r2SCAN+rVV10 with HSE06 band edges gives a La-on-Ca substitution in Ca2BiF (P2_1/c, monoclinic) (site 4e at 0.36 0.51 0.22, in the growth that favours it most) a formation energy with Fermi level at valence band top (charge +1) of -0.52 eV, a formation energy with Fermi level at valence band top (charge -1) of 2.49 eV and a formation energy with Fermi level at valence band top (charge -2) of 4.42 eV. r2SCAN with HSE06 band edges predicts that a missing O atom in RbLaW2O8 (C2/m, monoclinic) (site 4i at 0.49 0 0.65, in the growth that favours it most) has a formation energy with Fermi level in mid gap of 0.56 eV. DFT-HSE06 predicts that the (110) surface of rock-salt SrO (Fm-3m) (ending in SrO over SrO, from the bulk band edges) has an electron affinity of -0.24 eV. In experiments on SrO (Fm-3m), the electron affinity is 1 eV. r2SCAN+rVV10 with HSE06 band edges predicts that a missing Se atom in Si2Se (Cmcm, orthorhombic) has a transition level above valence band (0/-1) of 0.23 eV and a transition level below conduction band (0/-1) of 0.28 eV. DFT-r2SCAN gives a neutral missing Ti atom in InTi4N3 (P6_3/mmc, hexagonal) (site 4e at 0 0 0.15, Ti-rich) a defect formation energy of 3.14 eV. r2SCAN+rVV10 predicts that the (210) face of MgHg3Se4 (P-43m, cubic) (top layer half a layer of Hg, then half a layer of Se, Mg (out of MgHg) and 2 Se, from the bulk band edges) has an electron affinity of 5.28 eV. DFT-r2SCAN gives the (01-12) surface of Sc8C3N (R-3m) (ending in Sc4CN over Sc4C2) a work function of 2.89 eV. DFT-HSE06 predicts that Zn on the Pd site in Sr3ZnPdO6 (R-3c, rhombohedral) (remark: further charges may be stable) has a transition level above valence band (0/-1) of 0.99 eV, a transition level below conduction band (0/-1) of 2.83 eV, a transition level above valence band (-1/-2) of 1.37 eV and a transition level below conduction band (-1/-2) of 2.45 eV. DFT-r2SCAN gives the (100) face of Ba2SmNbO6 (Fm-3m, cubic) (top layer SmNbO4, then O, from the bulk band edges) (remark: 4f levels left out) an electron affinity of 1.74 eV. r2SCAN+rVV10 predicts that the (11-2) face of Sb2Se3 (P2_1/c, monoclinic) (top layer Se, then Se (out of SbSe), half a layer of Se, Sb (out of SbSe) and Sb, from the bulk band edges) has an electron affinity of 4.62 eV. Measurements on Sb2Se3 (Pnma) find an electron affinity of 4.15 eV. r2SCAN with HSE06 band edges predicts that Al on Sc's site in Sc2Se3 (Fddd) (site 16g at 0.12 0.12 0.04, in the growth that favours it most) has a formation energy with Fermi level at valence band top (charge 0) of 0.54 eV. DFT-r2SCAN gives the (10-11) face of WFe2 Laves phase (top layer 2 Fe, then Fe and, on the other side, top layer W, then WFe) a mean surface energy of 3.09 J/m² and a mean tensile surface stress averaged over directions of 3.0 N/m.